Computed values

WC run on intermetallic Zr2ZnIn (110) (#47), thickness t = 7.4 Å finished: density of states N(E) averaged over approximately EF ± 0.2 eV = 1.220 states/eV per atom
r2SCAN run on Fr2AsCl5 (#107), S_Cl (site 2 of 2), substituted fraction x = 1/20 finished: ΔE_sub = 2.40 eV
r2SCAN run on In7GaP4As4 (Pmm2), Se substituting for As (next to 4 In), 1 in 8 finished: unit cell dimension a = 8.456 angstrom, cell length b = 8.427 angstrom, unit cell dimension c = 5.986 angstrom, average distance from the dopant site to its 4 nearest neighbors = 2.734 angstrom, relative change in mean atomic volume = 1.342 %
r2SCAN run on Hf3ZnO (Cmcm) finished: ρ = 12.67 g/cm³, mean nearest-neighbor separation = 2.359 angstrom, unit cell dimension a = 3.352 angstrom, cell length b = 11.05 angstrom, unit cell dimension c = 8.730 angstrom, average distance from Hf to its 2 nearest neighbors = 2.261 angstrom